When a surface Si atom (bonded to 3 Si, and to Cl of the adsorbate; 0.4 Å below the adsorbate-free surface's top heavy atom; one of 2 alike) beside intact adsorbed ZrCl4 on bare (100)-oriented silicon surface with asymmetric dimers in a primitive (2×2) pattern (coverage = 0.85/nm2) is calculated with PBEsol ΔSCF on r2SCAN+rVV10 geometries (remark: its lab check passed, but had no case like this; partly dissociated, with a bond stretched by over 18%; at best metastable, as a reacted form is lower), the BE(Si 2p3/2) relative to E_vac of the surface prior to adsorption (single-line experimental calibration) is 105.24 eV and the EB(Si 2p3/2) − EB(substrate Si 2p3/2) is 0.90 eV.